Calculated properties

amorphous In-Ga-Zn oxide (In:Ga:Zn = 3:1:2), O atom (bonded to 2 Ga and 1 Zn; to 1 In, 2 Ga and 1 Zn without the defect; 2.70 Å from the defect) at an O vacancy (charge +2; the missing O was bonded to 1 In, 1 Ga and 2 Zn; nearest metals Ga at 1.9 Å, In at 2.4 Å, Zn at 2.4 Å, Zn at 2.9 Å and Zn at 3.0 Å); LAK on r2SCAN geometries (remark: such values missed their lab check; a learned potential made the glass; includes a lasting rearrangement of the glass); ¹⁷O quadrupole coupling C_Q (eQV_zz/h): 4.92 MHz
amorphous InGaZnO₄ cooled from the melt at 3 K/ps, O atom (bonded to 2 In and 1 Ga; 3.36 Å from the defect) at interstitial H (charge -1; as H on metal; nearest metals In at 1.8 Å, Ga at 1.9 Å, Ga at 2.5 Å, Ga at 2.8 Å and In at 3.8 Å); LAK on r2SCAN geometries (remark: such values missed their lab check; a learned potential made the glass; usually not the lowest form at this charge; includes a lasting rearrangement of the glass); ¹⁷O quadrupole coupling C_Q (eQV_zz/h): 5.00 MHz
amorphous 4:2:3 indium-gallium-zinc oxide, O atom (bonded to 3 In and 1 Zn; 3.36 Å from the defect) at interstitial H (charge +1; as a hydroxyl; nearest metals In at 2.6 Å, In at 2.6 Å, In at 2.7 Å, Ga at 2.8 Å and In at 3.0 Å); HSE06 on r2SCAN geometries (remark: such values missed their lab check; a learned potential made the glass); ¹⁷O quadrupole coupling C_Q (eQV_zz/h): -2.63 MHz
amorphous In-Ga-Zn oxide (In:Ga:Zn = 2:1:1), O atom (bonded to 1 In, 1 Ga and 1 Zn; 2.86 Å from the defect) at an O vacancy (charge 0; the missing O was bonded to 1 In, 1 Ga and 1 Zn; nearest metals Zn at 1.5 Å, Ga at 1.7 Å, In at 2.1 Å, Ga at 2.9 Å and Zn at 3.5 Å); HSE06 on r2SCAN geometries (remark: such values missed their lab check; a learned potential made the glass); ¹⁷O quadrupole coupling C_Q (eQV_zz/h): 4.77 MHz
amorphous 1:3:2 indium-gallium-zinc oxide, O atom (bonded to 1 In, 1 Ga and 2 Zn; 2.72 Å from the defect) at interstitial H (charge +1; as a hydroxyl; nearest metals Zn at 2.4 Å, In at 2.4 Å, Zn at 2.5 Å, Zn at 2.7 Å and Zn at 2.7 Å); HSE06 on r2SCAN geometries (remark: such values missed their lab check; a learned potential made the glass; the sign means little, as η is near 1); ¹⁷O quadrupole coupling C_Q (eQV_zz/h): -2.93 MHz
Ga₂O₃ with an amorphous structure, O atom (bonded to 3 Ga; 2.26 Å from the defect) at an O vacancy (charge +2; the missing O was bonded to 4 Ga; nearest metals Ga at 1.9 Å, Ga at 2.1 Å, Ga at 2.4 Å, Ga at 2.6 Å and Ga at 3.1 Å); HSE06 on r2SCAN geometries (remark: such values missed their lab check; a learned potential made the glass); ¹⁷O quadrupole coupling C_Q (eQV_zz/h): 2.86 MHz
amorphous In-Ga-Zn oxide (In:Ga:Zn = 2:1:2), O atom (bonded to 2 In and 1 Ga; 3.56 Å from the defect) at an O vacancy (charge +2; the missing O was bonded to 2 In, 1 Ga and 1 Zn; nearest metals Ga at 2.1 Å, Zn at 2.4 Å, In at 2.4 Å, In at 2.6 Å and Ga at 3.2 Å); LAK on r2SCAN geometries (remark: such values missed their lab check; a learned potential made the glass); ¹⁷O quadrupole coupling C_Q (eQV_zz/h): 5.79 MHz
amorphous 1:1:2 indium-gallium-zinc oxide, O atom (bonded to 1 In, 1 Ga and 2 Zn at 1.87 to 2.17 Å), defect-free, melt-quenched sample 2; HSE06 on r2SCAN geometries (remark: such values missed their lab check; a learned potential made the glass; the sign means little, as η is near 1); ¹⁷O quadrupole coupling C_Q (eQV_zz/h): -2.13 MHz